Calculated properties

[HSE06+D3(BJ)//r2SCAN+rVV10] a 2-atom Cu cluster on bare GaAs(110), lowest form found, unreacted with the surface (remark: the same calculation in r2SCAN+rVV10 missed its lab check; the intact adatom is only metastable): energy gain per atom on clustering of isolated adatoms (positive if clustering is favorable) = 0.61 eV, energy cost of splitting off one atom as an isolated adatom = 1.23 eV
[HSE06 ΔSCF] m-HfO2(001) on a-SiO2, O atom (bonded to 2 Si at 1.60 to 1.61 Å with an angle of 138°; 5.3 Å from the defect's centre; 4.5 Å into the amorphous SiO2 from the interface) at an O vacancy (charge 0; 2.0 Å into the amorphous SiO2 from the interface) in a stack (remark: atoms' shifts narrowly missed their lab check; one small model of the interface; includes this model's interface dipole): O 1s XPS chemical shift from the mean line inside the monoclinic HfO2 layer of the defect-free stack = 1.36 eV
[optB88-vdW//rev-vdW-DF2] the reaction SiH2Cl2* → SiHCl2* + H* on Co/Si-terminated CoSi(100) precovered with 13.7 Si per nm², 1.17 nm² cell (remark: the same calculation in rev-vdW-DF2 missed its lab check on clean surfaces' barriers): energy barrier for the surface reaction from the adsorbed initial state = 0.53 eV, reverse reaction barrier with respect to separately adsorbed products = 1.53 eV, apparent activation barrier, referenced to the gas-phase reactant = 0.02 eV
[collision-limit rate theory on PW6B95-D3(BJ)//ωB97X-D3(BJ)] the gas-phase ligand exchange TaH3I2 + BH3 → TaH4I + BH2I (remark: not checked against measurements; no saddle was found, and the real rate may be far lower; the pair may be trapped as a complex): log10 of an upper limit on the rate constant (cm³ molecule⁻¹ s⁻¹) at 100 °C in the high-pressure limit = -25.6, log10 of an upper limit on the rate constant (cm³ molecule⁻¹ s⁻¹) at 200 °C in the high-pressure limit = -22.0, log10 of an upper limit on the rate constant (cm³ molecule⁻¹ s⁻¹) at 300 °C in the high-pressure limit = -19.6, log10 of an upper limit on the rate constant (cm³ molecule⁻¹ s⁻¹) at 400 °C in the high-pressure limit = -17.9
[ωB97M-V//ωB97X-D3(BJ)] vapor-phase ligand metathesis of TaI5 with GeH4 giving TaHI4 and GeH3I: Eckart tunnelling correction κ for the highest-energy TS at 100 °C = 1, Eckart tunnelling correction κ for the highest-energy TS at 200 °C = 1, Eckart tunnelling correction κ for the highest-energy TS at 300 °C = 1, Eckart tunnelling correction κ for the highest-energy TS at 400 °C = 1
[r2SCAN+rVV10] otherwise clean InAs(111)B-2×2, reaction CH3* → CH3(g) (desorption of a radical) at a surface As adatom, nothing adsorbed on one neighboring As, simulation cell of 1.92 nm² (remark: not checked against measurements): desorption reaction energy = 0.92 eV
[harmonic transition-state theory on r2SCAN+rVV10//rev-vdW-DF2] step Al(CH3)2ClI* → Al(CH3)ClI* + CH3* on the (001) surface of η2-CuAl (b < c < a) with Al/Cu termination (remark: the same calculation in rev-vdW-DF2 missed its lab check on barriers): log10 of the forward rate coefficient in s⁻¹ at 200 °C = 2.4, log10 of the forward rate coefficient in s⁻¹ at 300 °C = 4.1, log10 of the forward rate coefficient in s⁻¹ at 400 °C = 5.3, log₁₀(k_−1/s⁻¹), reverse step, per site with θ = 1 for each reacting adsorbate, T = 300 °C = -1.0
[rev-vdW-DF2 on r2SCAN+rVV10 geometries] amorphous SiOₓ with x = 1.5 (modelled as Si44O66), reaction Si-Si + HCl → Si-Cl + H-Si of one molecule with one Si-Si bond, at the bond with the lowest transition state found (remark: barely checked against measurements; the glass is a bond-switching model; probably about 0.2 eV too low, to judge by coupled cluster on molecules): activation energy relative to the molecule's lowest-energy state next to the bond = 1.12 eV
[r2SCAN+rVV10 on rescaled r2SCAN geometries] Mo3Si (space group Pm-3n), migration of the Br interstitial (remark: not checked against measurements; the small cell strains the interstitial, raising its energy; the small cell strains the saddle, raising its energy): E_m (3D diffusion, without ZPE) = 0.13 eV, activation energy for three-dimensional migration including r2SCAN zero-point energy = 0.12 eV
[rev-vdW-DF2//r2SCAN+rVV10] adsorbate-free rutile TiO2(110), reaction H2 → H* + H* (dissociative adsorption), 1.15 nm² slab cell (remark: not checked against measurements; a product with both H on O may be much lower; sensitive to the slab's thickness): energy change on going from the separated reactants to the product = 0.44 eV
[G0W0@ωB97X-D3(BJ)//ωB97X-D3(BJ)] gaseous ZnMe2(py), name: dimethyl(pyridine)zinc (remark: not checked against measurements): BE of occupied level 20 (levels counted from the highest, degeneracies grouped) = 20.8 eV, BE of occupied level 21 (levels counted from the highest, degeneracies grouped) = 21.1 eV, BE of occupied level 22 (levels counted from the highest, degeneracies grouped) = 24.8 eV, BE of occupied level 23 (levels counted from the highest, degeneracies grouped) = 25.8 eV, BE of occupied level 24 (levels counted from the highest, degeneracies grouped) = 29.7 eV
[PBEsol on HSE06 geometries] zinc-blende SiC, Co on the Si site, 3C polytype, charge 0, spin 1/2, about Cs symmetry, nucleus: C with 3 Si at 1.87 to 1.90 Å and 1 Co at 1.93 Å, 1.93 Å from the atom with the most spin, mean of 2 alike (remark: another electronic state than HSE06's): ¹³C Fermi contact term a = -5.58 MHz, ¹³C anisotropic hyperfine parameter b (A∥ = a + 2b) = -1.78 MHz, site spin magnetisation (Voronoi-cell integration) = 0.010 electrons